Calculated properties

We ran DFT-PBEsol on CoInNi (P3m1) (on the lattice of CoAgNi) and found that its density of states within about 0.4 eV of the Fermi energy is 1.149 states/eV per atom and its max. atomic spin moment ms is 1.476 μB.
We ran rev-vdW-DF2 on W2SeTe3 (P3m1) and found that its volume per atom is 24.2 A^3/atom.
We ran WC on rock-salt TiN (uniaxial strain ∥ [111]: -3.6%) and found that its calculated band gap is 0.00 eV. Measurements on unstrained TiN (rock-salt (B1), Fm-3m) find a band gap of 0 eV (a metal, no gap).
We ran DFT-PBEsol on Ga2ScYO6 (P21/c) (-2% biaxial strain parallel to (001)) and found that its volume per atom is 11.5 A^3/atom.
We ran PBE+D2 on an atomically thin sheet of GeSb2S4 (remark: doubtful) and found that its ionization potential (IP) is 5.05 eV.
When Ni3CoSi4 (R3) (under +6.75% shear between [0001] and [11-20]) is calculated with DFT-PBE, the calculated band gap is 0.00 eV.
When ReNb2WS8 (Pmm2) (-3% biaxial strain parallel to (001), zero out-of-plane strain) is calculated with r2SCAN+D3(BJ), the density of states within about 0.4 eV of the Fermi energy is 0.252 states/eV per atom, the total energy per atom referenced to zero strain is 18.41 meV/atom and the direction-averaged in-plane stress σip (positive for tension) is -5.580 GPa.
When WMoS4 (P-6m2) (+1% biaxial strain parallel to (0001)) is calculated with PET-MAD-S 1.6+D3(BJ) (machine-learned potential), the volume per atom is 18.2 A^3/atom.